{"compound": "a-InGaZnO (In:Ga:Zn = 1:2:1)", "system": "O atom (bonded to 1 In, 2 Ga and 1 Zn; 2.84 Å from the defect) at interstitial H (charge -1; as H on metal; nearest metals Zn at 1.8 Å, In at 1.9 Å, Zn at 2.8 Å, Ga at 3.0 Å and Zn at 3.2 Å)", "method": "r²SCAN", "remark": "such values missed their lab check; a learned potential made the glass; usually not the lowest form at this charge; includes a lasting rearrangement of the glass; the sign means little, as η is near 1", "C_Q(¹⁷O) [MHz]": -2.19, "η (EFG)": 0.90}
{"compound": "c-boron nitride", "system": "P_i center, defect charge of +3", "method": "GGA-PBEsol", "remark": "from a small supercell, whose images affect the defect strongly", "phosphorus–nitrogen distance for the 3 closest nitrogen neighbors [angstrom]": 1.68, "P–N stretching force constant for the 3 nearest N neighbors [eV/Å²]": 20.1, "d(P–N) for the 4th nearest N atom [angstrom]": 1.79, "P–N stretching force constant for the 4th nearest N atom [eV/Å²]": 6.7, "nearest-neighbor P–B distance [angstrom]": 1.92, "P–B stretching force constant for the nearest B atom [eV/Å²]": 10.8}